DFT results

According to SG4, Rb2PoBr6 [I4/m] has a lowest ω_opt(Γ) (< 0 if imaginary) of 14.76 cm^-1, an average high-frequency dielectric constant of 3.706, a zero-frequency electronic refractive index (directional average) of 1.925 and a birefringence (n_e − n_o) of -0.012.
At the BEEF-vdW level, Ti3Zn2Ga [P-3m1] shows a computed energy band gap of 0.00 eV.
At the LAK level, HfFeGa5 [P4/mmm, #123] (-3.6% [100] uniaxial strain, lateral dimensions fixed) shows a DOS near E_F (about ±0.2 eV) of 0.300 states/eV per atom.
At the MACE-MPA-0 (machine-learned potential) level, Nd2PSb [P4/mmm] (remark: not the ground state) shows a G_Hill of 43.83 GPa, a Hill-averaged Young's modulus of 106.5 GPa, a C11 of 116.3 GPa, a C12 of 51.75 GPa, a C13 of 17.37 GPa and a C33 of 154.3 GPa.
According to r2SCAN, ZnSiSbAs [I2_12_12_1, #24] has a density of 4.938 g/cm³, a ⟨d_NN⟩ of 2.466 Å, a lattice constant a of 5.809 Å, a length of lattice vector b of 5.863 Å, a c of 11.46 Å and an average distance from As to its 4 nearest neighbors of 2.450 Å.
According to HSE06, HgSnBiAs [I2_12_12_1, #24] has a computed energy band gap of 0.00 eV.
At the LDA level, VW2MoSi8 [P4/mmm, #123] shows a DOS near E_F (about ±0.4 eV) of 0.230 states/eV per atom.
At the r2SCAN level, KICl2 [C2/c, #15] shows an average distance from K to its 6 nearest neighbors of 3.183 Å.